We ran r²SCAN+rVV10 on an F atom (bonded to 2 Mo of the surface) of the adsorbed product of the step WF5* → WF4* + F* (earlier: WF6 dissociates at its bond to F) on adsorbate-free Mo (110) facet (adsorbed at an areal density of 0.89/nm²) (remark: the product may have lower forms) and found that its d_min(F_ads–Mo_surf) is 2.10 Å, its longest F–Mo bond length to the surface is 2.16 Å and its z coordinate relative to the highest non-hydrogen atom of the slab without adsorbate is 1.6 Å.
When the reaction of adsorbed N,N'-dimethylacetamidinate with adsorbed H2O to give adsorbed N,N'-dimethylacetamidine and adsorbed OH on Ir(111) (HMe-amd: N,N'-dimethylacetamidine, Me-amd: N,N'-dimethylacetamidinate) is calculated with RPBE//rev-vdW-DF2 (remark: not checked against measurements), the energy change of the surface reaction, each species adsorbed on its own is 0.82 eV.
When a polar Pca2_1 Hf0.5Zr0.5O2(001) slab between the (110) faces of two molybdenum electrodes shorted together (8 cation planes thick, ordered alloy, bcc Mo strained to fit the film, abrupt single-domain model, polarization counted from cubic fluorite, with 1/2 H added for each outermost cation at its top interface, polarized toward the top interface, at the interface that the polarization points away from) is calculated with r²SCAN+rVV10 (remark: not checked against measurements), the interplanar distance from the film's interfacial cation layer to the nearest electrode plane is 2.79 Å, the electrode rumpling (first atomic layer) is 0.27 Å, the total Bader charge in the interface-side half of the electrode slab is 3.13 e/nm², the average atoms-in-molecules (AIM) charge q(O) of the film's outermost oxygen is -1.24 e and the signed distance from the film's outermost cation plane to its outermost oxygen atom (outward positive) is 1.48 Å.
When gaseous SnH3(SiMe3)⁻ (doublet, anion of: trihydrido(trimethylsilyl)tin) is calculated with ωB97X-D3(BJ) (remark: the ion is at best metastable), the maximum Hirshfeld atomic spin population among the single-atom H ligands at the Sn centre is 0.20 and the Hirshfeld spin population on the trimethylsilyl ligand is 0.40.